- SnSi5 [P21/m], -1% biaxial strain in the (001) plane: r²SCAN+rVV10 strain energy per atom 2.528 meV per atom, ⟨σ_∥⟩ (tension positive) -1.881 GPa
- In₆As₅Sb [P3m1], ε_biax = -4.5% in the (112̄0) plane, all other strains zero: PET-OMat-S (machine-learned potential) strain energy per atom 46.77 meV per atom, ⟨σ_∥⟩ (tension positive) -5.927 GPa
- YScFe₄ [F4̄3m], biaxially strained by -1.5% in the (001) plane: SevenNet-l3i5 (machine-learned potential) strain energy per atom 2.876 meV per atom, ⟨σ_∥⟩ (tension positive) -2.038 GPa
- Ti₇V [P6̄m2], ε_biax = +2% in the (0001) plane, all other strains zero: MACE-MPA-0 (machine-learned potential) strain energy per atom 12.82 meV per atom, ⟨σ_∥⟩ (tension positive) 5.879 GPa
- Ba₃B₆Ge₂O₁₆ [P1̄], biaxially strained by +1% in the (001) plane: PET-OMAD-S (machine-learned potential) strain energy per atom 1.152 meV per atom, ⟨σ_∥⟩ (tension positive) 1.515 GPa
- HfTaSSe₃, 2D sheet, in-plane strain: -1.6%, biaxial: PET-MAD-S 1.6 (machine-learned potential) strain energy per atom 5.612 meV per atom, average in-plane stress σ_2D (+ tensile, − compressive) -1.502 N/m
- Ge₅Si₇ [P3m1], +2% strain applied along the [11̄00] axis: GFN1-xTB (tight binding) strain energy per atom 3.169 meV per atom, σ (uniaxial, tension positive) 2.179 GPa
- TaWCo₆ [P4/mmm], biaxially strained by -1.2% in the (001) plane: EAM (force field) strain energy per atom 0.820 meV per atom, ⟨σ_∥⟩ (tension positive) -0.996 GPa